Computed values

crystal & system & method & remark & result \\
\hline
a-InGaZnO (In:Ga:Zn = 5:1:6) & O atom (of a hydroxyl; neighbours Zn at 2.01 Å (which has 4 O), In at 2.21 Å (6 O), In at 2.22 Å (6 O); H at 0.984 Å; 0.98 Å from the defect) at interstitial H (charge +1; as a hydroxyl; nearest metals Zn at 2.4 Å, Ga at 2.5 Å, In at 2.7 Å, In at 2.7 Å and In at 3.0 Å), 1 eV broadening, energy scale calibrated to ZnO's measured peak & LAK with a full core hole on r²SCAN geometries & not checked against measurements; a learned potential made the glass; includes a lasting rearrangement of the glass & peak cross-section of the O K-edge absorption (the only peak) 1.36 Mb \\
amorphous SiO2 with 4.1 OH per nm² & band of the bend of OH bonded to Si (mixed with the Si-O stretch of OH bonded to Si; motion of the slab's own bonds; one mode per cell) at the reacting site after the step O-H* + SiHCl3 → O-SiHCl2* + HCl, 1.5 nm² cell & GGA-PBEsol & not checked against measurements; one small patch, and a learned potential made the glass; the product may have lower forms; rough, from few k-points & infrared intensity (per cell, summed over both in-plane directions) 380 km/mol \\
amorphous Ga-Zn oxide (Ga:Zn = 5:1) & O atom (neighbours Ga at 1.77 Å (which has 4 O), Ga at 1.79 Å (5 O)), defect-free, quenched sample 1, 1 eV broadening, energy scale calibrated to ZnO's measured peak & r²SCAN with half a core hole & such values missed their lab check; a learned potential made the glass & onset of the O K-edge absorption (where the cross-section reaches 0.25 Mb) 531.88 eV; centroid of the O K-edge absorption (over 528 to 548 eV) 538.97 eV; peak energy of the O K-edge absorption (1st of 2 peaks) 534.0 eV; peak energy of the O K-edge absorption (2nd of 2 peaks) 537.4 eV \\
CHNH$_{2}$_ads → CHNH_ads + H_ads on silicon-terminated Mo$_{5}$Si$_{3}$(110) & - & r²SCAN+rVV10//rev-vdW-DF2 & not checked against measurements & reaction energy (each species adsorbed separately) -0.39 eV \\
non-crystalline Al$_{2}$SiO$_{5}$ & reaction Si-O + HCl → Si-Cl + H-O of one molecule with one Si-O bond, at one 1.61 Å bond picked as typical, with the attacked Si bonded to 4 O, and the leaving O to 2 Si at an angle of 144° to the bond & r²SCAN on r²SCAN+rVV10 geometries & the same calculation in r2SCAN+rVV10 missed its lab check on reaction energies; a learned potential made the glass; other bonds change too; the search is unsure in glasses with a metal; includes a lasting rearrangement of the glass & reaction energy (from the free gas and the empty glass, negative if favourable) 2.32 eV \\
the aqueous conversion of [MoO(C6H4O2)(C6H5O2)2] (distorted octahedral, singlet, ligand bound by 4 phenolic O and 1 phenolic OH, protonated at coordinated phenolic O and phenolic O) to [MoO2(C6H5O2)2(C6H6O2)] (octahedral, singlet, ligand bound by 2 phenolic O and 2 phenolic OH, protonated at coordinated phenolic O ×2 and phenolic O ×2) & balanced by liquid water; ligand, in any protonation state: catecholate & r²SCAN-D4/SMD//B3LYP-D4 with no outer waters & not checked against measurements & standard Gibbs energy change at 25 °C 42.8 kJ/mol \\
amorphous In-Ga mixed oxide with a molar In-to-Ga ratio of 2:1 & In atom (bonded to 6 O at 2.10 to 2.38 Å), defect-free, quenched sample 4 & LAK on r²SCAN geometries & such values missed their lab check, which had only other elements; a learned potential made the glass & quadrupole coupling C_Q of ¹¹⁵In -167 MHz \\
CH$_{3}$CHCHC(CH$_{3}$)O_ads → CH$_{3}$CCHC(CH$_{3}$)O_ads + H_ads on aluminum-terminated NiAl(100) & - & r²SCAN+rVV10//rev-vdW-DF2 & not checked against measurements & reaction energy (each species adsorbed separately) 0.05 eV \\
amorphous In-Ga mixed oxide with a molar In-to-Ga ratio of 1:1 & O atom (bonded to 3 Ga; 3.20 Å from the defect) at interstitial H (charge +1; as a hydroxyl; nearest metals Ga at 2.4 Å, Ga at 2.7 Å, In at 2.8 Å, In at 2.8 Å and In at 2.8 Å) & r²SCAN & such values missed their lab check; a learned potential made the glass & quadrupole coupling C_Q of ¹⁷O 5.16 MHz; field-gradient asymmetry η 0.58 \\
the gas-phase protolysis Ta(CH3)3Cl2 + N2H4 → Ta(NH2NH)(CH3)3Cl + HCl & - & transition-state theory with Eckart tunneling on r²SCAN-D4//ωB97X-D3(BJ) & the same calculation in ωB97M-V missed its lab check on rates; one step's saddle wasn't found in DFT & log10 of the rate constant in cm³ molecule⁻¹ s⁻¹ (100 °C, high-pressure limit) -13.4; log10 of the rate constant in cm³ molecule⁻¹ s⁻¹ (200 °C, high-pressure limit) -13.4; log10 of the rate constant in cm³ molecule⁻¹ s⁻¹ (300 °C, high-pressure limit) -13.5; log10 of the rate constant in cm³ molecule⁻¹ s⁻¹ (400 °C, high-pressure limit) -13.6 \\
amorphous In-Zn mixed oxide with a molar In-to-Zn ratio of 1:2 & O atom (neighbours Zn at 1.98 Å (which has 4 O), Zn at 2.09 Å (4 O), In at 2.10 Å (4 O), Zn at 2.13 Å (3 O); 2.38 Å from the defect) at an O vacancy with one H 2.5 Å away (charge -1; as H on metal; the missing O was bonded to 1 In and 3 Zn; the metals nearest to the vacant site are In at 1.6 Å, Zn at 1.8 Å, Zn at 1.8 Å, Zn at 2.1 Å and In at 3.4 Å) & HSE06 ΔSCF on r²SCAN geometries & not checked against measurements; a learned potential made the glass; it may ionize in a larger cell; metals trap two of the electrons, and in HSE06 such forms are almost never as stable as charge +1; without the cell's charged background, about 0.2 eV higher per unit of positive charge & core-level O 1s binding-energy shift (relative to its element's mean in the defect-free film) 0.07 eV \\
cubic diamond (carbon) & substitutional Pt dopant, net spin 0 μB at charge +2 and 1 μB at charge +1 & HSE & - & mass-weighted displacement ΔQ between the charge states (+2/+1) 1.62 amu^½ Å; largest displacement of an atom between the charge states (+2/+1) 0.11 Å \\